Computed values

Stillinger-Weber (force field) gives CdHg₂ZnTe₄ [Pmm2] (uniaxial strain ε = -1.2% along [001]) a volume of 32.2 Å³ per atom.
DFT (LDA) predicts that AlGaO3 [R3c] (+1.2% biaxial strain in the (0001) plane) has a static dielectric constant of 12.4.
DFT-PBEsol predicts that ZnB4Sn [Pmmm] has a lattice constant a of 3.092 Å, a lattice constant b of 3.769 Å, a lattice constant c of 5.364 Å, a density of 6.039 g/cm³, a mean distance to the nearest neighbour of 2.036 Å and a shortest distance from Sn to its first shell of neighbours of 2.608 Å.
DFT-PBE gives PbAl2TiO6 [P-3m1] (remark: doubtful) a largest spin moment on one atom of 0.224 μB.